Computed values

DFT-LDA predicts that hexagonal Ge2Sb2Te5 in P-3m1, no. 164 has a volume of 28.1 Å³ per atom. r²SCAN gives Li2V6O13 in C2/m a net magnetic moment of 0.29 μB per atom. GGA-PBE gives Co2Ta9S6 in P-62m, no. 189 (under biaxial strain of +0.75% in the (0001) plane) a calculated band gap of 0.00 eV. DFT-LDA predicts that Ti2SiGe in P-6m2 (+1% biaxial strain in the (11-20) plane) has a mean Fermi velocity of 2.896 10⁵ m/s, an energy relative to the unstrained cell of 1.043 meV/atom and a mean in-plane stress, positive in tension of 1.207 GPa.